PET-OMat-S (machine-learned potential) gives MgWPt2 (P4/mmm) an elastic stiffness constant C44 of 101.8 GPa, a Voigt-Reuss-Hill Poisson ratio ν_VRH of 0.277, a polycrystalline longitudinal elastic wave velocity v_l of 4.271 km/s, an isotropic aggregate V_S of 2.370 km/s and a θ_D from elastic constants of 313.6 K.

SevenNet-0 (machine-learned potential) gives Al₄Co₃Cu (P4/mmm, No. 123) an elastic stiffness constant C44 of 64.39 GPa, a Voigt-Reuss-Hill Poisson ratio ν_VRH of 0.355, a polycrystalline longitudinal elastic wave velocity v_l of 6.041 km/s, an isotropic aggregate V_S of 2.862 km/s and a θ_D from elastic constants of 417.0 K.

PET-OMat-S (machine-learned potential) predicts that Sc3IrGa5 (P-62m) has an elastic stiffness constant C44 of 78.26 GPa, a Voigt-Reuss-Hill Poisson ratio ν_VRH of 0.245, a polycrystalline longitudinal elastic wave velocity v_l of 5.016 km/s, an isotropic aggregate V_S of 2.917 km/s and a θ_D from elastic constants of 369.0 K.

SevenNet-l3i5 (machine-learned potential) gives Ca2Zn2OSe2F2 (I4/mmm) an elastic stiffness constant C44 of 19.23 GPa, a Voigt-Reuss-Hill Poisson ratio ν_VRH of 0.339, a polycrystalline longitudinal elastic wave velocity v_l of 4.622 km/s, an isotropic aggregate V_S of 2.279 km/s and a θ_D from elastic constants of 297.7 K.

MACE-MPA-0 (machine-learned potential) predicts that KOSbSr₂ (P4/mmm, No. 123) has an elastic stiffness constant C44 of 25.38 GPa, a Voigt-Reuss-Hill Poisson ratio ν_VRH of 0.233, a polycrystalline longitudinal elastic wave velocity v_l of 4.364 km/s, an isotropic aggregate V_S of 2.575 km/s and a θ_D from elastic constants of 281.7 K.

DFT-LDA predicts that KTlTe2 (I4/mcm) has an elastic stiffness constant C44 of 9.79 GPa, a Voigt-Reuss-Hill Poisson ratio ν_VRH of 0.276, a polycrystalline longitudinal elastic wave velocity v_l of 2.469 km/s, an isotropic aggregate V_S of 1.374 km/s and a θ_D from elastic constants of 143.0 K.

PET-OMat-S (machine-learned potential) predicts that LiIn2PS2 (I-4m2) has an elastic stiffness constant C44 of 27.01 GPa, a Voigt-Reuss-Hill Poisson ratio ν_VRH of 0.280, a polycrystalline longitudinal elastic wave velocity v_l of 4.331 km/s, an isotropic aggregate V_S of 2.394 km/s and a θ_D from elastic constants of 273.9 K.

SevenNet-0 (machine-learned potential) gives MgBi2HfO6 (R3) an elastic stiffness constant C44 of 38.67 GPa, a Voigt-Reuss-Hill Poisson ratio ν_VRH of 0.292, a polycrystalline longitudinal elastic wave velocity v_l of 4.030 km/s, an isotropic aggregate V_S of 2.186 km/s and a θ_D from elastic constants of 302.9 K.

DFT (PBEsol) gives AlGa₂In₂Sb₅ (I4̄m2, No. 119) an elastic stiffness constant C44 of 32.43 GPa, a Voigt-Reuss-Hill Poisson ratio ν_VRH of 0.274, an empirical Vickers hardness estimate of 3.843 GPa, a polycrystalline longitudinal elastic wave velocity v_l of 3.895 km/s, an isotropic aggregate V_S of 2.175 km/s and a θ_D from elastic constants of 229.4 K.

PET-OMAD-S (machine-learned potential) predicts that O₃SiZn (R32, No. 155) has an elastic stiffness constant C44 of 85.69 GPa, a Voigt-Reuss-Hill Poisson ratio ν_VRH of 0.329, a polycrystalline longitudinal elastic wave velocity v_l of 8.018 km/s, an isotropic aggregate V_S of 4.045 km/s and a θ_D from elastic constants of 651.5 K.

PET-OMAD-S (machine-learned potential) gives Sc7InN8 (P4/mmm) an elastic stiffness constant C44 of 143.5 GPa, a Voigt-Reuss-Hill Poisson ratio ν_VRH of 0.202, a polycrystalline longitudinal elastic wave velocity v_l of 8.850 km/s, an isotropic aggregate V_S of 5.408 km/s and a θ_D from elastic constants of 791.5 K.

PET-OMat-S (machine-learned potential) predicts that CaAuZn2Ge (I4mm) has an elastic stiffness constant C44 of 26.11 GPa, a Voigt-Reuss-Hill Poisson ratio ν_VRH of 0.349, a polycrystalline longitudinal elastic wave velocity v_l of 3.624 km/s, an isotropic aggregate V_S of 1.746 km/s and a θ_D from elastic constants of 215.6 K.

PET-MAD-S 1.6 (machine-learned potential) gives Al₃As₇B₂Ga₂ (R3m, No. 160) an elastic stiffness constant C44 of 47.55 GPa, a Voigt-Reuss-Hill Poisson ratio ν_VRH of 0.234, an empirical Vickers hardness estimate of 7.685 GPa, a polycrystalline longitudinal elastic wave velocity v_l of 5.711 km/s, an isotropic aggregate V_S of 3.365 km/s and a θ_D from elastic constants of 407.4 K.

MACE-MPA-0 (machine-learned potential) predicts that Hg₄MgSe₄Te (I4̄m2, No. 119) has an elastic stiffness constant C44 of 21.56 GPa, a Voigt-Reuss-Hill Poisson ratio ν_VRH of 0.335, a polycrystalline longitudinal elastic wave velocity v_l of 2.925 km/s, an isotropic aggregate V_S of 1.456 km/s and a θ_D from elastic constants of 154.2 K.

PET-OMat-S (machine-learned potential) predicts that BeAl2SiN4 (I-42m) has an elastic stiffness constant C44 of 191.2 GPa, a Voigt-Reuss-Hill Poisson ratio ν_VRH of 0.218, a polycrystalline longitudinal elastic wave velocity v_l of 11.10 km/s, an isotropic aggregate V_S of 6.663 km/s and a θ_D from elastic constants of 1033 K.

Stillinger-Weber (force field) predicts that Cd4HgSeTe4 (I-4m2) has an elastic stiffness constant C44 of 23.72 GPa, a Voigt-Reuss-Hill Poisson ratio ν_VRH of 0.303, a polycrystalline longitudinal elastic wave velocity v_l of 3.365 km/s, an isotropic aggregate V_S of 1.789 km/s and a θ_D from elastic constants of 186.3 K.

SevenNet-l3i5 (machine-learned potential) predicts that NbNiCuAl (P-6m2) has an elastic stiffness constant C44 of 46.36 GPa, a Voigt-Reuss-Hill Poisson ratio ν_VRH of 0.381, a polycrystalline longitudinal elastic wave velocity v_l of 5.709 km/s, an isotropic aggregate V_S of 2.501 km/s and a θ_D from elastic constants of 347.2 K.

rVV10 predicts that In₂Se₄Zn (R3m, No. 160) has an elastic stiffness constant C44 of 8.01 GPa and a Voigt-Reuss-Hill Poisson ratio ν_VRH of 0.344.

MACE-MPA-0 (machine-learned potential) predicts that B4Al3Sb4As3 (R3m) has an elastic stiffness constant C44 of 31.87 GPa, a Voigt-Reuss-Hill Poisson ratio ν_VRH of 0.320, an empirical Vickers hardness estimate of 5.189 GPa, a polycrystalline longitudinal elastic wave velocity v_l of 5.192 km/s, an isotropic aggregate V_S of 2.672 km/s and a θ_D from elastic constants of 325.0 K.

MACE-MPA-0 (machine-learned potential) gives MgSnTe₂ (R3̄m, No. 166) an elastic stiffness constant C44 of 30.36 GPa, a Voigt-Reuss-Hill Poisson ratio ν_VRH of 0.263, a polycrystalline longitudinal elastic wave velocity v_l of 3.592 km/s, an isotropic aggregate V_S of 2.036 km/s and a θ_D from elastic constants of 217.1 K.

PET-MAD-S 1.6 (machine-learned potential) predicts that CaCdGe (P4/nmm, No. 129) has an elastic stiffness constant C44 of 33.94 GPa, a Voigt-Reuss-Hill Poisson ratio ν_VRH of 0.248, a polycrystalline longitudinal elastic wave velocity v_l of 4.239 km/s, an isotropic aggregate V_S of 2.454 km/s and a θ_D from elastic constants of 282.9 K.

SevenNet-l3i5 (machine-learned potential) gives Al₄Ge₂Y₃ (P6̄2m, No. 189) an elastic stiffness constant C44 of 35.97 GPa, a Voigt-Reuss-Hill Poisson ratio ν_VRH of 0.330, a polycrystalline longitudinal elastic wave velocity v_l of 4.950 km/s, an isotropic aggregate V_S of 2.495 km/s and a θ_D from elastic constants of 304.3 K.

PET-OMAD-S (machine-learned potential) predicts that Al₂Cu₂HfPd₂Zr (P4̄m2, No. 115) has an elastic stiffness constant C44 of 39.64 GPa, a Voigt-Reuss-Hill Poisson ratio ν_VRH of 0.401, a polycrystalline longitudinal elastic wave velocity v_l of 4.529 km/s, an isotropic aggregate V_S of 1.841 km/s and a θ_D from elastic constants of 249.0 K.

DFT (PBEsol) predicts that Pb₃S₄Se₂Sn₃ (P3m1, No. 156) has an elastic stiffness constant C44 of 50.64 GPa, a Voigt-Reuss-Hill Poisson ratio ν_VRH of 0.267, a polycrystalline longitudinal elastic wave velocity v_l of 3.837 km/s, an isotropic aggregate V_S of 2.163 km/s and a θ_D from elastic constants of 243.4 K.